* HfTiO4 in Pmmm, +6.75% shear strain between [001] and [100]: PBE0 computed E_g^dir 4.095 eV
* ordered WSe0.25S1.75 in R3m, No. 160: HSE06@PBE computed E_g^dir 2.068 eV